First-principles data

formula	symmetry	method	magnetization M [μB/atom]
Ba3Zr2S7	P42/mnm	r2SCAN+rVV10	0.0
B1 Cd2 O5 Tl1	C2/m, No. 12	DFT (r2SCAN)	0.0